Formula; Symmetry; System; Theory; Remark; Result
clean (110) surface of molybdenum; -; "C atom (in C4H12N2Ti; bonded to 3 H and N; C-N 1.46 Å; one of 3 alike) of the adsorbed product of the step Ti(NMe2)3* → Ti(NMe2)2* + NMe2* (earlier: Ti(NMe2)4 dissociates at its bond to NMe2), θ = 0.89 nm⁻²"; PBEsol ΔSCF on r2SCAN+rVV10 geometries; "its lab check passed, but had no case like this; the product may have lower forms"; C 1s BE (vs. EF, one-point calibration to experiment) 285.45 eV
an extra Co atom in phosphosilicate glass with one P to eight Si; -; charge +1, mean over cells; DFT (r2SCAN); "not checked against measurements; the glass is a bond-switching model"; ΔE‡ for 10 Å migration from the lowest-energy site 1.06 eV
InP(110) at zero adsorbate coverage; -; etch step PF3(g) → F (on 1 In) + PF2 (on 1 P) (PF3 breaking its P-F bond), periodic surface cell, 1.47 nm² in area; transition-state theory on HSE06-D3(BJ)//r2SCAN+rVV10; "not checked against measurements; the saddle may be that of another motion"; "log10 of the rate per empty site in s⁻¹ for gas-phase reactant at 1 Torr crossing the barrier at 25 °C -0.1; log10 of the rate per empty site in s⁻¹ for gas-phase reactant at 1 Torr crossing the barrier at 250 °C 0.6; log10 of the rate per empty site in s⁻¹ for gas-phase reactant at 1 Torr crossing the barrier at 600 °C 1.1; log10 of the rate constant (s⁻¹) from the adsorbed state at 25 °C 3.0; log10 of the rate constant (s⁻¹) from the adsorbed state at 250 °C 6.9; log10 of the rate constant (s⁻¹) from the adsorbed state at 600 °C 9.0"
single Mo adatom on Al(111) with Ga in a quarter of its top layer; -; -; transition-state theory on RPBE with r2SCAN+rVV10's prefactor; "not checked against measurements; the adatom is only metastable, as it can enter the surface; a lower route may have been missed; the adatom is metastable, as it's lower once it enters or rearranges the surface; functionals disagree on its spin; the added element's arrangement is assumed"; "Γ_hop per path in the easiest direction at 25 °C 150000 s⁻¹; Γ_hop per path in the easiest direction at 100 °C 4.7e+06 s⁻¹; Γ_hop per path in the easiest direction at 250 °C 2.4e+08 s⁻¹; Γ_hop per path in the easiest direction at 400 °C 2.1e+09 s⁻¹"
bare Pt(111); -; ordered monolayer of the phosphonic acid C2H7O3P (R-PO(OH)2 → RPO3H* + ½ H2, R = ethyl), 5 molecules per nm², 1 per cell; r2SCAN+rVV10 on rev-vdW-DF2 geometries; not checked against measurements; Φ_bare 5.84 eV
zinc-blende ZnS; F-43m; vacancy of Zn, net spin 1 μB at charge +1 and 0 μB at charge 0; DD-r2SCAN; -; "ΔQ (+1/0) 3.43 amu^½ Å; maximum ionic displacement between the +1 and 0 charge states 0.28 angstrom"
a-In-Zn-O (cation ratio In:Zn = 2:1); -; "Zn atom (bonded to 4 O; 2.47 Å from the defect) (the higher in coupling of 2 such) at interstitial H (charge -1; as a hydroxyl; nearest metals Zn at 2.4 Å, Zn at 2.5 Å, Zn at 2.5 Å, Zn at 2.6 Å and In at 3.0 Å)"; DFT (r2SCAN); "such values missed their lab check; a learned potential made the glass; it may ionize in a larger cell; metals trap two of the electrons, and in HSE06 such forms are almost never as stable as charge +1"; "⁶⁷Zn C_Q 16.1 MHz; ηQ 0.42"
perovskite BaTiO3 with 1 C for Ti in 8 formula units; -; stress-free, space group R3m, pseudocubic axes a ≤ b ≤ c, single domain at 0 K and fixed strain; DFT (PBEsol); "the same calculation in r2SCAN+rVV10 missed its lab check; functionals give different forms of the perovskite cell; the cell is polar, so this may be a frozen ferroelectric's response"; "smallest principal value of the zero-frequency dielectric tensor 33.1; intermediate principal static dielectric constant 54.1; largest eigenvalue of the static dielectric tensor 54.1"
hafnium zirconium oxide (HfZrO4); No. 7; Ta_Hf–Ga_Hf pair, polar orthorhombic phase, alternating Hf/Zr (001) layers, charge state +1, S = 1/2, approximately C1 symmetry; PBEsol on HSE06 geometries; a lower, rearranged state exists; "total spin population on the Ga atoms -0.01 electrons; total spin population on the Hf atoms -0.01 electrons; total spin population on the O atoms 1.03 electrons; total spin population on the Ta atoms 0.00 electrons; total spin population on the Zr atoms -0.01 electrons"
gallium nitride (GaN); -; P_N–As_N pair, charge +1, spin 1/2, about C1 symmetry, nucleus: Ga with 3 N at 1.92 Å and 1 As at 2.35 Å, 2.35 Å from the atom with the most spin; r2SCAN on HSE06 geometries; -; "⁶⁹Ga quadrupole coupling constant 28.6 MHz; ∫(ρ↑ − ρ↓) dV over the atom's Voronoi cell 0.065 electrons"
interstitial oxygen near the interface between amorphous HfO2 and the underlying amorphous InGaZnO4; -; d = 0.7 Å into a-InGaZnO4 (interface 1), coordination 1 In + 1 O for charge +1 and 1 Ga + 1 In + 1 Zn for charge -2; hybrid DFT (HSE06); "one site in one model; the defect moves or rebonds away from this site; its depth differs with its charge"; "net spin magnetic moment in charge state -2 0.00 μ_B; shortest interatomic distance from the O atom to a bonded neighbour, Ga, charge state -2 1.830 angstrom; IAO partial charge on O (charge state -2) -0.98 e"
•Ge≡O3 defect near the GeO2/Ge(001) interface; -; 3.7 Å into the amorphous GeO2 from interface 2, total charge 0, reaction: Ge• + HF → Ge-F + H; r2SCAN+rVV10; "one path at one site in one model; not checked against measurements"; "energy change from the isolated neutral dangling bond and gaseous HF to the initial state -0.74 eV; energy of the transition state with respect to the neutral dangling bond plus free HF 0.94 eV; EFS relative to neutral DB + HF(g) 0.55 eV; reaction energy from isolated reactants to isolated products 0.69 eV"
a-Ga-Zn-O (cation ratio Ga:Zn = 1:5); -; "Zn atom (bonded to 3 O; to 4 O without the defect; 1.94 Å from the defect) at an O vacancy (charge 0; the missing O was bonded to 5 Zn; nearest metals Zn at 1.9 Å, Zn at 2.0 Å, Zn at 2.1 Å, Zn at 2.4 Å and Zn at 2.6 Å)"; DFT (r2SCAN); "such values missed their lab check; a learned potential made the glass; the sign means little, as η is near 1"; "⁶⁷Zn C_Q 20.7 MHz; ηQ 0.93"
GaN with dual cation substitution by Mg (8.33%) and Zr (8.33%) in the layered-hexagonal (h-BN-type) phase, layers held planar; -; on a wurtzite-phase (0001) template at 0% epitaxial strain, single quasirandom Ga40Mg4Zr4N48 supercell; HSE06 on r2SCAN+rVV10 geometries; not checked against measurements; "valence band maximum relative to that of the wurtzite film, aligned at the anions 0.48 eV; conduction band offset (this phase's CBM minus the wurtzite film's, aligned on the anions) 0.23 eV"
bare (111) surface of cubic bixbyite In2O3; -; "Cl atom (in Cl3Hf; bonded to Hf, and to In of the surface; one of 2 alike) of reacted HfCl4 (split into Cl3Hf (on In and O) and Cl (on In)), θ = 0.56 nm⁻²"; r2SCAN on r2SCAN+rVV10 geometries; other products may be lower; "atoms-in-molecules (AIM) charge on Cl in the ground state -0.65 e; Cl Bader charge (core-hole state, incl. hole charge) 0.05 e; number of electrons gained by the adsorbate on core-hole formation from Bader analysis, which overestimates the charge transfer 0.25; range of initial-state Cl 2p3/2 core-level shifts among like atoms (max − min) 0.28 eV"
InSb (F-43m) with Ge on 1.56% of the Sb sites (2.3×10²⁰ cm⁻³); -; periodic array of neutral dopants, at the undoped r2SCAN+rVV10 lattice, no spin-orbit coupling; LAK on r2SCAN geometries; not checked against measurements; "zone-folding-corrected Fermi velocity ratio vF(doped)/vF(undoped band) 0.99; spectral weight retained by the unfolded band at EF 98 %; Ge-derived fraction of the band at the Fermi level EF 1.7 %; contribution of the replaced host atom to the band at the Fermi surface before doping 1.2 %"